DFT results

* substitutional O at a top-layer Si site of the Si-terminated tetragonal MoSi2(112) surface, O displaced from the lattice site after relaxation: r2SCAN+rVV10 on rescaled rev-vdW-DF2 geometries (remark: the same calculation in rev-vdW-DF2 missed its lab check on pure metals) substitution energy ΔE_sub (O reservoir: H2O gas minus H2, Si reservoir: solid Si) 0.10 eV, segregation energy relative to the equivalent site 4.4 Å below the surface (negative if this site is favored) -3.51 eV
* single Mg-for-Ru substitution in the uppermost atomic plane of Ru(0001): RPBE on rescaled rev-vdW-DF2 geometries (remark: the same calculation in rev-vdW-DF2 missed its lab check on pure metals) Mg_Ru defect formation energy with chemical potentials from solid Mg and solid Ru -0.89 eV, segregation energy relative to the equivalent site 4.2 Å below the surface (negative if this site is favored) -1.50 eV
* Si-terminated NiSi2(111) surface with one Si atom at 1.4 Å depth replaced by Cu: rev-vdW-DF2 (remark: this method missed its lab check on pure metals) Cu_Si defect formation energy with chemical potentials from solid Cu and solid Si 0.20 eV, segregation energy relative to the equivalent site 4.6 Å below the surface (negative if this site is favored) 0.45 eV
* single Si-for-Pd substitution in the uppermost atomic plane of Pd(100): r2SCAN+rVV10 on rescaled rev-vdW-DF2 geometries (remark: the same calculation in rev-vdW-DF2 missed its lab check on pure metals) Si_Pd defect formation energy with chemical potentials from solid Si and solid Pd -2.37 eV, segregation energy relative to the equivalent site 3.9 Å below the surface (negative if this site is favored) -0.32 eV
* single Ag dopant replacing a host atom 5.4 Å under the Cu(100) surface: RPBE on rescaled rev-vdW-DF2 geometries (remark: the same calculation in rev-vdW-DF2 missed its lab check on pure metals) Ag_Cu defect formation energy with chemical potentials from solid Ag and solid Cu 0.41 eV
* Ga in place of one Ir atom 3.8 Å below the Ir(100) surface: rev-vdW-DF2 (remark: this method missed its lab check on pure metals; the real surface reconstructs, unlike this one) E_subst for Ga replacing Ir, with μ(Ga) = E(GaH3, gas) − (3/2)E(H2, gas) and μ(Ir) = E(solid Ir) per atom -1.67 eV
* single Cu dopant replacing a host atom 4.6 Å under the Ta(110) surface: RPBE on rescaled rev-vdW-DF2 geometries (remark: the same calculation in rev-vdW-DF2 missed its lab check on pure metals) Cu_Ta defect formation energy with chemical potentials from solid Cu and solid Ta 0.62 eV
* NiAl(110) slab with one Ta atom substituted at the Al site 4.2 Å below its Al/Ni-terminated surface: BEEF-vdW on rescaled rev-vdW-DF2 geometries (remark: the same calculation in rev-vdW-DF2 missed its lab check on pure metals) Ta_Al defect formation energy with chemical potentials from solid Ta and solid Al 1.40 eV